First-principles data

* amorphous indium-gallium oxide (1:5 In:Ga), O atom (bonded to 1 In and 2 Ga; 3.89 Å from the defect) at interstitial H (charge -1; as a hydroxyl; nearest metals Ga at 2.6 Å, Ga at 2.7 Å, Ga at 2.8 Å, Ga at 2.9 Å and Ga at 3.0 Å): LAK on r2SCAN geometries (remark: such values missed their lab check; a learned potential made the glass; metals trap two of the electrons, and in HSE06 such forms are almost never as stable as charge +1; includes a lasting rearrangement of the glass) ¹⁷O QCC (C_Q) 5.44 MHz
* In-Ga-Zn oxide (amorphous, 2:1:1 metal atomic ratio), O atom (bonded to 1 In, 1 Ga and 1 Zn; to 2 In, 1 Ga and 1 Zn without the defect; 2.52 Å from the defect) at an O vacancy with one H 2.9 Å away (charge -1; as H on metal; the missing O was bonded to 2 In, 1 Ga and 1 Zn; the metals nearest to the vacant site are Ga at 1.6 Å, In at 1.9 Å, Zn at 2.3 Å, In at 2.3 Å and Zn at 3.0 Å): HSE06 on r2SCAN geometries (remark: such values missed their lab check; a learned potential made the glass; it may ionize in a larger cell; metals trap two of the electrons, and in HSE06 such forms are almost never as stable as charge +1) ¹⁷O QCC (C_Q) 5.93 MHz
* amorphous gallium-zinc oxide (5:1 Ga:Zn), O atom (bonded to 3 Ga at 1.87 to 1.98 Å), sample 7, generated by quenching, no defect introduced: LAK on r2SCAN geometries (remark: such values missed their lab check; a learned potential made the glass) ¹⁷O QCC (C_Q) 4.19 MHz
* amorphous indium-zinc oxide (1:1 In:Zn), O atom (bonded to 3 In and 1 Zn; 3.31 Å from the defect) at an O vacancy holding two H (charge 0; as two H on metals; the missing O was bonded to 2 In and 2 Zn; nearest metals Zn at 2.0 Å, In at 2.1 Å, Zn at 2.5 Å, In at 2.7 Å and In at 3.4 Å): HSE06 on r2SCAN geometries (remark: such values missed their lab check; a learned potential made the glass; the structure isn't a minimum in HSE06) ¹⁷O QCC (C_Q) -2.23 MHz
* amorphous indium-gallium oxide (1:1 In:Ga), O atom (bonded to 2 In and 1 Ga at 1.83 to 2.11 Å), sample 7, generated by quenching, no defect introduced: LAK on r2SCAN geometries (remark: such values missed their lab check; a learned potential made the glass) ¹⁷O QCC (C_Q) 3.36 MHz
* amorphous In-Ga-Zn oxide (In:Ga:Zn = 2:3:1), O atom (bonded to 1 In, 1 Ga and 2 Zn; 3.13 Å from the defect) at an O vacancy holding two H (charge +2; as one H on metal and a hydroxyl; the missing O was bonded to 1 In and 2 Ga; nearest metals Ga at 1.8 Å, In at 2.2 Å, Ga at 2.5 Å, Ga at 3.4 Å and Ga at 3.8 Å): r2SCAN (remark: such values missed their lab check; a learned potential made the glass; the sign means little, as η is near 1) ¹⁷O QCC (C_Q) 2.09 MHz, ηQ 0.98
* In-Ga-Zn oxide (amorphous, 2:1:3 metal atomic ratio), O atom (bonded to 2 In and 1 Ga; to 1 In, 1 Ga and 1 Zn without the defect; 1.61 Å from the defect) at interstitial H (charge -1; as a hydroxyl; nearest metals Zn at 2.5 Å, Ga at 2.7 Å, Zn at 2.7 Å, In at 2.9 Å and In at 2.9 Å): r2SCAN (remark: such values missed their lab check; a learned potential made the glass; it may ionize in a larger cell; metals trap two of the electrons, and in HSE06 such forms are almost never as stable as charge +1; includes a lasting rearrangement of the glass) ¹⁷O QCC (C_Q) -3.56 MHz, ηQ 0.41
* amorphous indium-zinc oxide (1:5 In:Zn), O atom (bonded to 4 Zn; 3.33 Å from the defect) (the higher in coupling of 2 such) at an O vacancy (charge 0; the missing O was bonded to 1 In and 3 Zn; nearest metals Zn at 1.7 Å, Zn at 1.7 Å, Zn at 1.7 Å, In at 2.5 Å and In at 3.4 Å): HSE06 on r2SCAN geometries (remark: such values missed their lab check; a learned potential made the glass; the sign means little, as η is near 1) ¹⁷O QCC (C_Q) 1.76 MHz
* In-Ga-Zn oxide (amorphous, 3:1:1 metal atomic ratio), O atom (neighbours Zn at 2.00 Å (which has 4 O), In at 2.10 Å (6 O), In at 2.17 Å (3 O); 2.48 Å from the defect) at an O vacancy with one H 2.7 Å away (charge -1; as H on metal; the missing O was bonded to 4 In; the metals nearest to the vacant site are In at 1.9 Å, In at 2.3 Å, In at 2.6 Å, In at 2.7 Å and In at 2.8 Å): r2SCAN (remark: such values missed their lab check; a learned potential made the glass; it may ionize in a larger cell; metals trap two of the electrons, and in HSE06 such forms are almost never as stable as charge +1) ¹⁷O QCC (C_Q) 5.15 MHz, ηQ 0.80
* In-Ga-Zn oxide (amorphous, 1:4:1 metal atomic ratio), O atom (bonded to 1 In and 2 Ga; 2.82 Å from the defect) at an O vacancy holding one H (charge -1; as H on metal; the missing O was bonded to 3 Ga; nearest metals Ga at 1.5 Å, Ga at 2.1 Å, Ga at 2.4 Å, Ga at 3.7 Å and Ga at 3.8 Å): r2SCAN (remark: such values missed their lab check; a learned potential made the glass; metals trap two of the electrons, and in HSE06 such forms are almost never as stable as charge +1) ¹⁷O QCC (C_Q) 5.23 MHz, ηQ 0.30
* In-Ga-Zn oxide (amorphous, 3:1:2 metal atomic ratio), O atom (bonded to 3 In; to 4 In without the defect; 3.61 Å from the defect) at an O vacancy with one H 2.0 Å away (charge -1; as H on metal; the missing O was bonded to 3 In; the metals nearest to the vacant site are In at 1.7 Å, In at 1.7 Å, In at 2.2 Å, Ga at 3.6 Å and Ga at 3.6 Å): LAK on r2SCAN geometries (remark: such values missed their lab check; a learned potential made the glass; metals trap two of the electrons, and in HSE06 such forms are almost never as stable as charge +1) ¹⁷O QCC (C_Q) 3.02 MHz
* amorphous In-Ga oxide (In:Ga = 2:1), O atom (bonded to 1 In and 3 Ga; 3.63 Å from the defect) at interstitial H (charge +1; as a hydroxyl; nearest metals In at 2.3 Å, In at 2.6 Å, In at 2.7 Å, In at 2.7 Å and Ga at 3.0 Å): LAK on r2SCAN geometries (remark: such values missed their lab check; a learned potential made the glass) ¹⁷O QCC (C_Q) 2.44 MHz
* amorphous indium-zinc oxide (1:3 In:Zn), O atom (bonded to 1 In and 3 Zn at 1.96 to 2.47 Å), sample 5, generated by quenching, no defect introduced: LAK on r2SCAN geometries (remark: such values missed their lab check; a learned potential made the glass) ¹⁷O QCC (C_Q) -2.25 MHz
* amorphous In-Zn oxide (In:Zn = 2:1), O atom (bonded to 2 In and 2 Zn; 3.34 Å from the defect) at an O vacancy (charge 0; the missing O was bonded to 3 In and 1 Zn; nearest metals In at 1.7 Å, In at 2.2 Å, Zn at 2.3 Å, In at 2.7 Å and Zn at 3.4 Å): LAK on r2SCAN geometries (remark: such values missed their lab check; a learned potential made the glass; it may ionize in a larger cell) ¹⁷O QCC (C_Q) 2.00 MHz
* amorphous InGaZnO4 (cooled at 3 K/ps), O atom (neighbours Ga at 1.87 Å (which has 4 O), In at 2.15 Å (6 O), In at 2.16 Å (4 O); 2.44 Å from the defect) at interstitial H (charge -1; as H on metal; nearest metals Ga at 1.8 Å, In at 1.9 Å, Ga at 2.6 Å, In at 2.8 Å and Zn at 3.5 Å): r2SCAN (remark: such values missed their lab check; a learned potential made the glass; usually not the lowest form at this charge; includes a lasting rearrangement of the glass) ¹⁷O QCC (C_Q) 3.71 MHz, ηQ 0.71
* amorphous gallium-zinc oxide (2:1 Ga:Zn), O atom (bonded to 2 Ga and 1 Zn; to 2 Ga and 2 Zn without the defect; 3.46 Å from the defect) at interstitial H (charge -1; as H on metal; nearest metals Ga at 1.5 Å, Ga at 3.3 Å, Zn at 3.3 Å, Ga at 3.3 Å and Ga at 3.4 Å): HSE06 on r2SCAN geometries (remark: such values missed their lab check; a learned potential made the glass; usually not the lowest form at this charge; includes a lasting rearrangement of the glass) ¹⁷O QCC (C_Q) 6.57 MHz
* amorphous In-Ga oxide (In:Ga = 3:1), O atom (bonded to 4 In; 2.65 Å from the defect) at an O vacancy holding two H (charge 0; as two H on metals; the missing O was bonded to 4 In; nearest metals In at 2.2 Å, In at 2.2 Å, In at 2.2 Å, In at 2.4 Å and In at 3.7 Å): LAK on r2SCAN geometries (remark: such values missed their lab check; a learned potential made the glass) ¹⁷O QCC (C_Q) 2.95 MHz
* amorphous gallium-zinc oxide (1:1 Ga:Zn), O atom (bonded to 2 Ga and 1 Zn; 2.85 Å from the defect) at an O vacancy (charge 0; the missing O was bonded to 1 Ga and 2 Zn; nearest metals Ga at 1.4 Å, Zn at 1.5 Å, Zn at 1.8 Å, Ga at 3.3 Å and Ga at 3.4 Å): HSE06 on r2SCAN geometries (remark: such values missed their lab check; a learned potential made the glass; the sign means little, as η is near 1) ¹⁷O QCC (C_Q) 4.50 MHz
* amorphous Ga2O3 (a-Ga2O3), O atom (bonded to 3 Ga; 3.11 Å from the defect) at an O vacancy (charge 0; the missing O was bonded to 2 Ga; nearest metals Ga at 1.4 Å, Ga at 1.6 Å, Ga at 2.7 Å, Ga at 3.6 Å and Ga at 3.6 Å): LAK on r2SCAN geometries (remark: such values missed their lab check; a learned potential made the glass) ¹⁷O QCC (C_Q) 5.41 MHz
* amorphous gallium-zinc oxide (1:2 Ga:Zn), O atom (bonded to 1 Ga and 2 Zn; to 1 Ga and 3 Zn without the defect; 1.58 Å from the defect) at an O vacancy holding two H (charge +2; as one H on metal and a hydroxyl; the missing O was bonded to 1 Ga and 3 Zn; nearest metals Zn at 1.7 Å, Zn at 2.0 Å, Zn at 2.9 Å, Ga at 3.0 Å and Zn at 3.1 Å): HSE06 on r2SCAN geometries (remark: such values missed their lab check; a learned potential made the glass; includes a lasting rearrangement of the glass) ¹⁷O QCC (C_Q) -3.16 MHz
* amorphous In2O3, O atom (bonded to 3 In; 2.86 Å from the defect) at interstitial H (charge -1; as a hydroxyl; nearest metals In at 2.6 Å, In at 2.7 Å, In at 2.8 Å, In at 2.8 Å and In at 2.9 Å): r2SCAN (remark: such values missed their lab check; a learned potential made the glass; metals trap two of the electrons, and in HSE06 such forms are almost never as stable as charge +1; includes a lasting rearrangement of the glass) ¹⁷O QCC (C_Q) 2.35 MHz, ηQ 0.64
* In-Ga-Zn oxide (amorphous, 4:1:1 metal atomic ratio), O atom (bonded to 4 In; 3.11 Å from the defect) at an O vacancy (charge +2; the missing O was bonded to 4 In; nearest metals In at 2.2 Å, In at 2.5 Å, In at 2.5 Å, In at 2.6 Å and In at 3.1 Å): r2SCAN (remark: such values missed their lab check; a learned potential made the glass) ¹⁷O QCC (C_Q) 2.55 MHz, ηQ 0.67
* In-Ga-Zn oxide (amorphous, 1:3:6 metal atomic ratio), O atom (neighbours Ga at 1.77 Å (which has 4 O), Ga at 1.91 Å (4 O), Zn at 2.07 Å (4 O); 2.45 Å from the defect) at interstitial H (charge -1; as H on metal; nearest metals Zn at 1.7 Å, Ga at 1.7 Å, Zn at 2.5 Å, Zn at 2.9 Å and Zn at 3.1 Å): r2SCAN (remark: such values missed their lab check; a learned potential made the glass; usually not the lowest form at this charge; the sign means little, as η is near 1) ¹⁷O QCC (C_Q) -4.26 MHz, ηQ 0.93
* In-Ga-Zn oxide (amorphous, 2:1:2 metal atomic ratio), O atom (bonded to 1 In and 2 Zn; to 1 In, 1 Ga and 2 Zn without the defect; 3.25 Å from the defect) at an O vacancy (charge 0; the missing O was bonded to 1 Ga and 3 Zn; nearest metals Zn at 1.2 Å, Ga at 1.9 Å, Zn at 2.3 Å, Zn at 2.6 Å and Zn at 3.6 Å): r2SCAN (remark: such values missed their lab check; a learned potential made the glass) ¹⁷O QCC (C_Q) -2.55 MHz, ηQ 0.63